First-principles data

We ran r2SCAN+SOC on the (010) surface of Ba2GeNAs (P21/m) (10.4 Å film) (remark: doubtful: it includes the strain energy of another functional's geometry) and found that its γ_surf is 0.45 J/m^2.
When the (11-20) facet of Ti4RuAlN2 (P-6m2, hexagonal) (4.4 Å film) is calculated with r2SCAN, the γ_surf is 2.46 J/m^2.
When the (110) facet of NbPt2 (Immm, orthorhombic) (6.8 Å film) is calculated with r2SCAN, the density of states within about 0.2 eV of the Fermi energy is 0.570 states/eV per atom.
We ran MS-B86bl on NbPd2Al (P4/mmm, tetragonal) (remark: doubtful: the average over energy may be far from the value at the Fermi level itself, and can even change the other way) and found that its density of states within about 0.4 eV of the Fermi energy is 0.599 states/eV per atom.
When a Rh atom occupying a Pt lattice site in Pt2Sn3 (P63/mmc, hexagonal) (8.33% Rh) is calculated with r2SCAN+SOC (remark: doubtful), the density of states within about 0.4 eV of the Fermi energy is 0.285 states/eV per atom.
When the (101) facet of CsRu2As2 (I4/mmm, tetragonal) (7.7 Å film) is calculated with r2SCAN, the γ_surf is 1.08 J/m^2.
We ran PBEsol on a Zr atom occupying a Ta lattice site in TiTaNbRu3 (P4mm, tetragonal) (1 in 4) and found that its density of states within about 0.4 eV of the Fermi energy is 0.805 states/eV per atom.
We ran MS1 on a neutral Y vacancy in Y3IrRhPtZn3 (P3) (27-atom cell, from the pure elements) (remark: doubtful: it includes the strain energy of another functional's geometry) and found that its E_form is 4.09 eV.